Task: estimate the DFT (PBEsol) result for Y,F-codoped monoclinic HfO2 (P21/c) with Y on 3.12% of cation sites and F on 1.56% of anion sites (cell and ions relaxed to zero stress, single Hf31YO63F SQS cell).
Answer: mean strain-clamped static permittivity, electronic plus ionic 18.0, minimum principal value of the static relative permittivity tensor at fixed strain 14.9, intermediate principal value of the clamped static dielectric tensor 18.7 and maximum principal value of the clamped static dielectric tensor (constant strain) 20.5

Task: estimate the HSE06 on r2SCAN geometries result for an O atom (bonded to 3 In; 3.57 Å from the defect) at an O vacancy holding one H (charge +1; as H on metal; the missing O was bonded to 2 In and 1 Ga; nearest metals In at 1.8 Å, In at 2.2 Å, Ga at 2.8 Å, In at 3.2 Å and In at 3.6 Å) in amorphous In-Ga-Zn-O (In:Ga:Zn = 10:1:1) (remark: such values missed their lab check; a learned potential made the glass).
Answer: ¹⁷O C_Q 5.11 MHz

Q: What does ωB97M-V/SMD//B3LYP-D4 give for Si-Si bond oxidation by H2O2 in water (silicon cluster model SiH2(SiH3)-SiH3) (no additional explicit waters, 1 M etchant, concerted oxidation) (remark: this method missed its lab check)?
A: The gas-phase ΔEel part of the activation Gibbs energy at 25 °C is 173.8 kJ/mol, the implicit solvation term in ΔG‡ (25 °C) is -60.0 kJ/mol, the ΔZPE term of the free-energy barrier ΔG‡ at 25 °C is 5.9 kJ/mol, the thermal enthalpy contribution to ΔG‡ at 25 °C is -0.1 kJ/mol and the entropic component of the activation free energy (−TΔS, 25 °C) is 38.6 kJ/mol.

Q: What does r2SCAN+rVV10 give for near-interface regular Hf–O bond, a-HfO2 on a-SiO2 (2.1 Å into the amorphous HfO2 from interface 1, total charge 0, reaction: among the atoms of Hf-O + NH3, a step that breaks Hf-O, Hf-O, Hf-O, Hf-O, Hf-O, Hf-O, Hf-O and N-H and forms Hf-O, Hf-N, Hf-O and O-H) (remark: one path at one site in one model; a more direct path may be much lower; an end point may not be fully relaxed; the climb out of an intermediate well exceeds this barrier; more than one step, with one saddle converged; not checked against measurements)?
A: The reverse barrier is 0.06 eV.